rhombohedral molybdenum diboride, neutral hydrogen at an interstitial site, 24-atom host supercell, Mo-rich regime | r2SCAN | formation energy E_f 1.11 eV